DFT results

Q: What does DFT (r2SCAN) give for the (010) facet of HoSbO4 in #2?
A: The specific surface energy is 1.46 J m-2.

Task: estimate the DFT (r2SCAN) result for the (10-10) facet of Th2RuAl3 in #194.
Answer: specific surface energy 1.30 J m-2

Task: estimate the r2SCAN+rVV10 result for the (201) facet of InSnBi in #62.
Answer: specific surface energy 0.46 J m-2

Q: What does r2SCAN+rVV10 give for the (121) surface of LiPbInO4 in Imma (remark: may be polar)?
A: The specific surface energy is 1.25 J m-2.

Q: What does r2SCAN+rVV10 give for the (131) facet of ThTaB4 in #65?
A: The specific surface energy is 2.62 J m-2.

Q: What does DFT (r2SCAN) give for the (01-12) surface of NaSr3RuO6 in R-3c?
A: The specific surface energy is 1.15 J m-2.

Task: estimate the r2SCAN+rVV10 result for the (010) facet of ordered TiGe0.25Si1.75 in #2.
Answer: specific surface energy 1.84 J m-2

Q: What does DFT (r2SCAN) give for the (112) surface of HfMnSi in Pnma?
A: The specific surface energy is 2.08 J m-2.

Q: What does DFT (r2SCAN) give for the (11-23) surface of ZnIn2GeO6 in R3?
A: The specific surface energy is 1.36 J m-2.

Q: What does DFT (r2SCAN) give for the (111) facet of Bi7Al8W(BO3)16 in #5 (remark: perhaps lowered by a distortion)?
A: The specific surface energy is 0.83 J m-2.

Q: What does DFT (r2SCAN) give for the (110) surface of FeSi in Pm-3m (no spin)?
A: The specific surface energy is 1.86 J m-2.

Q: What does r2SCAN+rVV10 give for the (111) surface of PbSn3 in P-4m2?
A: The specific surface energy is 0.64 J m-2.

Task: estimate the DFT (r2SCAN) result for the (11-1) facet of Hf2ZrN in #15.
Answer: specific surface energy 2.13 J m-2

Task: estimate the DFT (r2SCAN) result for the (210) facet of HoRh4Si2 in #62.
Answer: specific surface energy 1.90 J m-2

Task: estimate the DFT (r2SCAN) result for the (010) facet of SrLuCuSe3 in #63.
Answer: specific surface energy 0.66 J m-2

Q: What does DFT (r2SCAN) give for the (311) surface of ScCu4Ag in F-43m?
A: The specific surface energy is 1.62 J m-2.

Task: estimate the DFT-PBEsol result for the (21-30) facet of Zr5CuIn3 in #189.
Answer: specific surface energy 1.76 J m-2

Q: What does r2SCAN+rVV10 give for the (001) facet of Cu2MgSiTe4 in #121?
A: The specific surface energy is 0.45 J m-2.

Task: estimate the r2SCAN+rVV10 result for the (102) facet of RaY2O2 in #139.
Answer: specific surface energy 0.75 J m-2

Q: What does DFT (r2SCAN) give for the (110) surface of YPd2O4 in I41/a?
A: The specific surface energy is 1.66 J m-2.

Q: What does DFT-PBEsol give for the (112) facet of ordered W0.5Mo0.5 in #65?
A: The specific surface energy is 3.58 J m-2.

Q: What does DFT (r2SCAN) give for the (001) surface of Ga9As8N in P1?
A: The specific surface energy is 0.85 J m-2.

Q: What does r2SCAN+rVV10 give for the (001) facet of Ag2CdSiSe3S in #8 (remark: may be polar)?
A: The specific surface energy is 1.05 J m-2.

Task: estimate the DFT (r2SCAN) result for the (112) facet of LaSc2Si4 in #71.
Answer: specific surface energy 1.01 J m-2

Task: estimate the DFT (r2SCAN) result for the (110) facet of antiperovskite Y3InC.
Answer: specific surface energy 1.40 J m-2

Task: estimate the r2SCAN+rVV10 result for the (100) facet of Hf3Se4 in #214 (remark: perhaps lowered by a distortion).
Answer: specific surface energy 0.61 J m-2

Q: What does DFT (r2SCAN) give for the (001) facet of La3SiN in #62 (remark: perhaps lowered by a distortion)?
A: The specific surface energy is 0.74 J m-2.

Q: What does DFT (r2SCAN) give for the (21-31) facet of Y6MoO12 in #148?
A: The specific surface energy is 0.95 J m-2.

Q: What does DFT (r2SCAN) give for the (103) facet of LaZn3Ge in #107?
A: The specific surface energy is 1.10 J m-2.

Q: What does DFT (r2SCAN) give for the (041) surface of HfZrCuSi4 in Cmcm?
A: The specific surface energy is 1.75 J m-2.

Task: estimate the DFT (r2SCAN) result for the (211) surface of Fe2RhB2 in P4/mbm.
Answer: specific surface energy 2.17 J m-2

Q: What does DFT (r2SCAN) give for the (100) facet of ordered Sr0.75Ca0.25TiO3 in #6?
A: The specific surface energy is 1.22 J m-2.